When cubic In3S4 (Fd-3m) is calculated with LDA (VWN), the density of states within about 0.4 eV of the Fermi energy is 0.331 states/eV per atom.
When orthorhombic CoAu5 (Cmmm) ((010)-layered antiferromagnetic order) is calculated with PBEsol, the density of states within about 0.4 eV of the Fermi energy is 0.917 states/eV per atom, the largest atomic spin magnetic moment is 1.803 Bohr magnetons and the E − E(FM start) is 53.09 meV per Co atom.
When FeCo9Ni2 (P3m1) is calculated with HSE06, the density of states within about 0.4 eV of the Fermi energy is 0.331 states/eV per atom, the spin polarization ratio near the Fermi energy is -33.06 % and the largest atomic spin magnetic moment is 3.130 Bohr magnetons.
When orthorhombic MnCu2AgSe4 (Aem2) is calculated with PBEsol, the density of states within about 0.4 eV of the Fermi energy is 0.551 states/eV per atom, the spin polarization ratio near the Fermi energy is 43.21 %, the largest atomic spin magnetic moment is 2.672 Bohr magnetons and the energy relative to the ordered I-42m structure is 8.770 meV per atom.
When trigonal Sn2CuAuNi8 (P3m1) is calculated with LDA, the density of states within about 0.4 eV of the Fermi energy is 1.006 states/eV per atom.
We ran LDA on Pt5Si3 (Pbam) and found that its density of states within about 0.4 eV of the Fermi energy is 0.317 states/eV per atom.
When monoclinic La8Sb3As2S3 (C2/m) is calculated with TM, the density of states within about 0.4 eV of the Fermi energy is 0.378 states/eV per atom.
We ran r2SCAN on tetragonal GaCo9Sc2 (P4/mmm) and found that its density of states within about 0.4 eV of the Fermi energy is 0.682 states/eV per atom, its spin polarization ratio near the Fermi energy is -71.31 %, its elastic stiffness constant C11 is 147.5 GPa, its elastic stiffness constant C12 is 105.6 GPa, its elastic stiffness constant C13 is 151.4 GPa and its elastic stiffness constant C33 is 170.4 GPa.